Computed values

Al3GaInN5 (space group Cm), Zn substitutional on Al (Zn_Al) (site 2 of 3), on 1 of 9 sublattice sites
functional: LDA
remark: doubtful: it includes the strain energy of another functional's geometry
substitution energy: 4.35 eV

AgZn2Zr (space group P4/mmm)
functional: r2SCAN+SOC
density of states within about 0.4 eV of the Fermi energy: 0.523 states/eV per atom

As4Ga2In5P3 (space group Cm), neutral vacancy on the As sublattice (V_As) (site 2 of 4), 42 atoms per supercell
functional: r2SCAN
remark: doubtful: the moment doesn't fit the electron count, so bands are partly filled on this k-mesh
total spin magnetic moment of the cell: 0.556 Bohr magnetons
maximum site-projected spin moment: 0.056 Bohr magnetons

CoPt3 (space group Pm-3m), Cu substituting for Co, 1 in 8
functional: rev-vdW-DF2
density of states within about 0.4 eV of the Fermi energy: 1.260 states/eV per atom
spin polarisation in the vicinity of the Fermi level: -40.29 %
total spin magnetic moment of the cell: 18.53 Bohr magnetons
maximum site-projected spin moment: 1.897 Bohr magnetons

fluorite-type platinum dialuminide
functional: PBEsol
density of states within about 0.4 eV of the Fermi energy: 0.394 states/eV per atom

α-tungsten monoboride
functional: OFR2
density of states within about 0.4 eV of the Fermi energy: 0.312 states/eV per atom

RbH4VO2F4 (space group C2/c), neutral H vacancy (site 2 of 2), 24-atom cell, from the pure elements
functional: r2SCAN-L
remark: doubtful: it includes the strain energy of another functional's geometry
defect formation enthalpy ΔHf: 0.98 eV

C2CoLa(110) (space group Amm2), film thickness 11.8 Å
functional: SevenNet-l3i5 (machine-learned potential)
γ_surf: 1.25 J m⁻²

AgTiZn6 (space group P4/mmm), Al substitutional on Zn (Al_Zn) (next to 2 Ag, 2 Ti and 8 Zn), on 1 of 24 sublattice sites
functional: HSE06
substitution energy: -0.08 eV

Ti6CuTe2 (space group P-62m)
functional: PET-MAD-S 1.6 (machine-learned potential)
isotropic shear modulus μ (Hill approximation): 60.96 GPa
VRH-averaged elastic modulus E: 156.8 GPa
elastic tensor component C11: 201.9 GPa
elastic tensor component C12: 86.91 GPa
elastic tensor component C13: 84.28 GPa
elastic tensor component C33: 187.8 GPa

VRu4Ge3 (space group I4/mmm), (100) surface, 6.3 Å film
functional: HSE06
electron work function: 4.73 eV

AgGaLaSc, (110)-oriented slab, ca. 13 Å thick, outermost gallium exchanged for indium
functional: r2SCAN
electron work function: 3.22 eV